First-principles data

optB86b-vdW predicts that a stack of α-In2Se3 (fourfold side down), α-In2Se3 (fourfold side up) and α-In2Se3 (fourfold side down) (bottom to top) in AbBcA BaCcB CaAbC stacking (atomic planes listed from the bottom, A/B/C for anions and a/b/c for cations) (remark: not checked against measurements) has an a (fixed at the monolayer value) of 4.047 Å, an interlayer binding energy per interface of 19.45 meV/Å^2, an electrostatic potential difference (vacuum above minus vacuum below) of -1156.5 mV and an out-of-plane polarization P_2D (positive upward) of -10.24 pC/m.
optB86b-vdW gives a MoS2/MoS2/WS2 trilayer (bottom to top) with AbA CaC AcA stacking (stacking listed bottom to top, anions in uppercase, layers strained to a common in-plane lattice constant) (remark: not checked against measurements) a lattice parameter of 3.164 Å, an interlayer binding energy per interface of 25.27 meV/Å^2, an electrostatic potential difference (vacuum above minus vacuum below) of 93.8 mV and an out-of-plane polarization P_2D (positive upward) of 0.831 pC/m.
optB86b-vdW predicts that AbA/CaC/AcA/CaC/AbA-stacked 5-layer MoS2 (atomic planes listed from the bottom, A/B/C for anions and a/b/c for cations) (remark: not checked against measurements) has an a (fixed at the monolayer value) of 3.161 Å, an interlayer binding energy per interface of 25.28 meV/Å^2, an electrostatic potential difference (vacuum above minus vacuum below) of 0.0 mV and an out-of-plane polarization P_2D (positive upward) of 0.000 pC/m.
DFT (LDA) gives a stack of WSe2, MoSe2 and WSe2 (bottom to top) in AbA BcB CbC stacking (sites lettered from the bottom, anions in capitals, strained to a common lattice) (remark: not checked against measurements) a lattice parameter of 3.250 Å, an electrostatic potential difference (vacuum above minus vacuum below) of -67.6 mV and an out-of-plane polarization P_2D (positive upward) of -0.599 pC/m.
DFT (LDA) predicts that a parallel bilayer of MoSe2 sliding from AbA BcB to AbA CaC stacking (at +1% biaxial strain, sites lettered from the bottom, anions in capitals) (remark: not checked against measurements) has a unit-cell parameter frozen at the single-layer value for the imposed strain of 3.277 Å, an electrostatic potential step change (top − bottom, in vacuum) of 149.7 mV, a switchable 2D polarization (half the absolute change in out-of-plane dipole moment per unit area) of 0.663 pC/m, an interlayer sliding barrier of 21.60 meV per unit cell, an interlayer sliding barrier per unit area of 2.323 meV/Å^2 and a maximum interlayer shear stress of 629 MPa.
optB86b-vdW gives an 8-layer stack of H-MoTe2 in AbA BcB CaC AbA BcB CaC AbA BcB stacking (atomic planes listed from the bottom, A/B/C for anions and a/b/c for cations) (remark: not checked against measurements) an a (fixed at the monolayer value) of 3.518 Å, an interlayer binding energy per interface of 24.98 meV/Å^2, an electrostatic potential difference (vacuum above minus vacuum below) of -395.0 mV and an out-of-plane polarization P_2D (positive upward) of -3.497 pC/m.
r2SCAN+rVV10 gives a bilayer of α-In2Se3-type Ga2Se3 (fourfold side down) on α-In2Se3-type Ga2Se3 (fourfold side up) sliding from AcBbA BaAcB to AcBbA CbBaC stacking (sites lettered from the bottom, anions in capitals) (remark: not checked against measurements) an a (fixed at the monolayer value) of 3.776 Å, a magnitude of the electrostatic potential step across a lone α-In2Se3-type Ga2Se3 layer on this lattice of 1.285 V and an interlayer binding energy (in AcBbA CbBaC stacking) of 15.55 meV/Å².
rev-vdW-DF2 predicts that an antiparallel HfSe2 bilayer undergoing an interlayer translation from the AbC AcB to the AbC BaC registry (under -4% biaxial strain, stacking listed bottom to top, anions in uppercase) (remark: not checked against measurements) has a unit-cell parameter frozen at the single-layer value for the imposed strain of 3.585 Å, a monolayer (1L) 2D stiffness C11 of 82.9 N/m and a monolayer (1L) 2D stiffness C12 of 21.7 N/m.
optB86b-vdW gives a bilayer of WSSe (S-W-Se from the bottom) on MoSe2 sliding from AbA BcB to AbA CaC stacking (sites lettered from the bottom, anions in capitals, strained to a common lattice) (remark: not checked against measurements) a lattice parameter of 3.259 Å, an electrostatic potential step change (top − bottom, in vacuum) of 121.9 mV and a switchable 2D polarization (half the absolute change in out-of-plane dipole moment per unit area) of 0.540 pC/m.
DFT (LDA) predicts that a parallel bilayer of HfS2 sliding from AbC AbC to AbC BcA stacking (atomic planes listed from the bottom, A/B/C for anions and a/b/c for cations) (remark: not checked against measurements) has an a (fixed at the monolayer value) of 3.564 Å, a sliding barrier (out of AbC AbC stacking) of 37.35 meV per unit cell, a sliding barrier per area (out of AbC AbC stacking) of 3.395 meV/Å², a sliding barrier (out of AbC BcA stacking) of 0.91 meV per unit cell and a peak interlayer shear stress (out of AbC AbC stacking) of 594 MPa.
r2SCAN+rVV10 gives 5-layer WS2 with AbA CaC AcA CbC BcB stacking (atomic planes listed from the bottom, A/B/C for anions and a/b/c for cations) an a (fixed at the monolayer value) of 3.173 Å.
rev-vdW-DF2 gives a 5-layer stack of BN in Ab Bc Ca Ab Bc stacking (atomic planes listed from the bottom, A/B/C for anions and a/b/c for cations) (remark: not checked against measurements) an a (fixed at the monolayer value) of 2.509 Å, an interlayer binding energy per interface of 21.30 meV/Å^2, an electrostatic potential difference (vacuum above minus vacuum below) of 558.0 mV and an out-of-plane polarization P_2D (positive upward) of 4.941 pC/m.
optB86b-vdW gives a bilayer of α-In2Se3-type Ga2S3 (fourfold side up) on α-In2Se3-type Ga2S3 (fourfold side down) sliding from AbBcA BcAaB to AbBcA CaBbC stacking (atomic planes listed from the bottom, A/B/C for anions and a/b/c for cations) (remark: not checked against measurements) an a (fixed at the monolayer value) of 3.610 Å.
DFT (LDA) gives a bilayer of GaSe-type In2SSe (Se-In-In-S from the bottom) on InSe sliding from AbbA BccB to AbbA CaaC stacking (stacking listed bottom to top, anions in uppercase, layers strained to a common in-plane lattice constant) (remark: not checked against measurements) a lattice parameter of 3.913 Å, an electrostatic potential step change (top − bottom, in vacuum) of 37.2 mV, a switchable 2D polarization (half the absolute change in out-of-plane dipole moment per unit area) of 0.165 pC/m, a sliding barrier (out of AbbA CaaC stacking) of 20.01 meV per unit cell, a sliding barrier per area (out of AbbA CaaC stacking) of 1.509 meV/Å² and a sliding barrier (out of AbbA BccB stacking) of 19.50 meV per unit cell.
DFT (LDA) gives an antiparallel SnS2 bilayer undergoing an interlayer translation from the AbC AcB to the AbC BaC registry (under +4% biaxial strain, stacking listed bottom to top, anions in uppercase) (remark: not checked against measurements) a unit-cell parameter frozen at the single-layer value for the imposed strain of 3.764 Å, an electrostatic potential step change (top − bottom, in vacuum) of -107.7 mV, a switchable 2D polarization (half the absolute change in out-of-plane dipole moment per unit area) of 0.477 pC/m, an interlayer sliding barrier of 31.50 meV per unit cell, an interlayer sliding barrier per unit area of 2.567 meV/Å^2 and a maximum interlayer shear stress of 606 MPa.
rev-vdW-DF2 predicts that a 5-layer stack of WSe2 in AbA BcB CbC AcA CbC stacking (atomic planes listed from the bottom, A/B/C for anions and a/b/c for cations) (remark: not checked against measurements) has an a (fixed at the monolayer value) of 3.299 Å, an interlayer binding energy per interface of 22.63 meV/Å^2, an electrostatic potential difference (vacuum above minus vacuum below) of -53.2 mV and an out-of-plane polarization P_2D (positive upward) of -0.471 pC/m.
optB86b-vdW predicts that an antiparallel ZrSe2 bilayer undergoing an interlayer translation from the AbC AcB to the AbC BaC registry (under -4% biaxial strain, stacking listed bottom to top, anions in uppercase) (remark: not checked against measurements) has a unit-cell parameter frozen at the single-layer value for the imposed strain of 3.613 Å, a monolayer (1L) 2D stiffness C11 of 82.2 N/m and a monolayer (1L) 2D stiffness C12 of 24.1 N/m.
optB86b-vdW predicts that an antiparallel bilayer of GaSe-type AlTe on InSe sliding from AbbA BaaB to AbbA CbbC stacking (stacking listed bottom to top, anions in uppercase, layers strained to a common in-plane lattice constant) (remark: not checked against measurements) has a lattice parameter of 4.053 Å, an electrostatic potential step change (top − bottom, in vacuum) of 21.2 mV and a switchable 2D polarization (half the absolute change in out-of-plane dipole moment per unit area) of 0.094 pC/m.